First-principles data

Within r2SCAN, Mg3AuAl3Ge2 [P-62m] is found to have an electrons per atom (filled shells, Au 5d) of 9.5, a band centre from the Fermi level (filled shells, Au 5d) of -6.57 eV, an electrons per atom (filled shells, Al 3p) of 2.5, a band centre from the Fermi level (filled shells, Al 3p) of -4.56 eV, an electrons per atom (filled shells, Ge 4s) of 1.4 and a band centre from the Fermi level (filled shells, Ge 4s) of -9.24 eV.
Within r2SCAN, LaInGe [Cmcm] is found to have an electrons per atom (filled shells, In 5p) of 1.9, a band centre from the Fermi level (filled shells, In 5p) of -2.54 eV, an electrons per atom (filled shells, Ge 4s) of 1.3, a band centre from the Fermi level (filled shells, Ge 4s) of -8.20 eV, an electrons per atom (filled shells, Ge 4p) of 2.8 and a band centre from the Fermi level (filled shells, Ge 4p) of -2.03 eV.
Within r2SCAN+rVV10, La2Tc2Cl [P6_3/mmc] is found to have an electrons per atom (filled shells, Cl 3p) of 5.4 and a band centre from the Fermi level (filled shells, Cl 3p) of -6.48 eV.
Within r2SCAN, BaMg2AuIn [I4mm] is found to have an electrons per atom (filled shells, Ba 5p) of 6.0, a band centre from the Fermi level (filled shells, Ba 5p) of -13.77 eV, an electrons per atom (filled shells, Au 5d) of 9.8, a band centre from the Fermi level (filled shells, Au 5d) of -4.67 eV, an electrons per atom (filled shells, In 5s) of 1.7 and a band centre from the Fermi level (filled shells, In 5s) of -5.36 eV.
Within r2SCAN+rVV10, C2H5CuO4P [P21/c] is found to have an electrons per atom (filled shells, P 3p) of 1.3, a band centre from the valence band top (filled shells, P 3p) of -5.70 eV, an electrons per atom (filled shells, O 2p) of 5.1 and a band centre from the valence band top (filled shells, O 2p) of -3.74 eV.
Hf5MnSb2 [I4/mcm] was studied in r2SCAN, where its electrons per atom (filled shells, Hf 5d) equals 3.2, its band centre from the Fermi level (filled shells, Hf 5d) equals -2.01 eV, its electrons per atom (filled shells, Mn 3d) equals 5.7, its band centre from the Fermi level (filled shells, Mn 3d) equals -2.33 eV, its electrons per atom (filled shells, Sb 5s) equals 1.4 and its band centre from the Fermi level (filled shells, Sb 5s) equals -10.61 eV.
MgGa2V3O8 [C2/m] was studied in r2SCAN+U, where its electrons per atom (filled shells, O 2p) equals 5.1 and its band centre from the Fermi level (filled shells, O 2p) equals -5.48 eV.
titanite-type CaAlSiO4F was studied in r2SCAN, where its electrons per atom (filled shells, Al 3p) equals 0.6, its band centre from the valence band top (filled shells, Al 3p) equals -4.78 eV, its electrons per atom (filled shells, Si 3p) equals 0.9, its band centre from the valence band top (filled shells, Si 3p) equals -3.90 eV, its electrons per atom (filled shells, O 2p) equals 5.2 and its band centre from the valence band top (filled shells, O 2p) equals -2.26 eV.
Within r2SCAN+rVV10, Nd2(C3H2O6)3·6H2O [R32] is found to have an electrons per atom (filled shells, O 2p) of 4.7 and a band centre from the valence band top (filled shells, O 2p) of -3.53 eV.
Within r2SCAN, LaAu3Al2 [Cmmm] is found to have an electrons per atom (filled shells, La 5d) of 2.2, a band centre from the Fermi level (filled shells, La 5d) of -2.64 eV, an electrons per atom (filled shells, La 4f) of 0.2, a band centre from the Fermi level (filled shells, La 4f) of -2.39 eV, an electrons per atom (filled shells, Au 5d) of 9.6 and a band centre from the Fermi level (filled shells, Au 5d) of -5.21 eV.
Within r2SCAN, Sr3PdIrO6 [C2/c] is found to have an electrons per atom (filled shells, Pd 4d) of 8.6, a band centre from the valence band top (filled shells, Pd 4d) of -2.94 eV, an electrons per atom (filled shells, Ir 5d) of 6.7, a band centre from the valence band top (filled shells, Ir 5d) of -3.63 eV, an electrons per atom (filled shells, O 2p) of 5.1 and a band centre from the valence band top (filled shells, O 2p) of -3.86 eV.
Within r2SCAN, Zr4Bi2AsP [P-3m1] is found to have an electrons per atom (filled shells, As 4s) of 1.5, a band centre from the Fermi level (filled shells, As 4s) of -11.91 eV, an electrons per atom (filled shells, As 4p) of 3.7, a band centre from the Fermi level (filled shells, As 4p) of -4.04 eV, an electrons per atom (filled shells, P 3p) of 3.7 and a band centre from the Fermi level (filled shells, P 3p) of -4.05 eV.
Within r2SCAN+rVV10, Ta2VTe6 [C2/m] is found to have an electrons per atom (filled shells, Te 5p) of 4.3 and a band centre from the Fermi level (filled shells, Te 5p) of -3.03 eV.
Within r2SCAN, Mg2MnTaN4 [P2/m] is found to have an electrons per atom (filled shells, Mn 3d) of 5.1, a band centre from the Fermi level (filled shells, Mn 3d) of -3.94 eV, an electrons per atom (filled shells, Ta 5d) of 2.7, a band centre from the Fermi level (filled shells, Ta 5d) of -5.48 eV, an electrons per atom (filled shells, N 2p) of 4.5 and a band centre from the Fermi level (filled shells, N 2p) of -4.40 eV.
Au2InTe [P4/mmm] was studied in r2SCAN, where its electrons per atom (filled shells, Te 5s) equals 1.9, its band centre from the Fermi level (filled shells, Te 5s) equals -11.89 eV, its electrons per atom (filled shells, Te 5p) equals 4.2 and its band centre from the Fermi level (filled shells, Te 5p) equals -3.91 eV.
La2Pd3Al9 [Cmcm] was studied in r2SCAN, where its electrons per atom (filled shells, La 5d) equals 2.7, its band centre from the Fermi level (filled shells, La 5d) equals -2.78 eV, its electrons per atom (filled shells, La 4f) equals 0.1, its band centre from the Fermi level (filled shells, La 4f) equals -2.38 eV, its electrons per atom (filled shells, Pd 4d) equals 9.2 and its band centre from the Fermi level (filled shells, Pd 4d) equals -4.60 eV.